Sr2AlRuO6 [Fm-3m], bands: r2scan by r²SCAN -> W (frontier d-orbital bandwidth) 1.35 eV, dominant hopping parameter t for the frontier d bands 0.152 eV, dimension of the network formed by the dominant hoppings tij 3, spread of the on-site energies of the frontier d orbitals 0.00 eV
Na2Co(CO3)2 [R-3], bands: r2scan by r²SCAN -> W (frontier d-orbital bandwidth) 2.14 eV, dominant hopping parameter t for the frontier d bands 0.137 eV, spread of the on-site energies of the frontier d orbitals 1.77 eV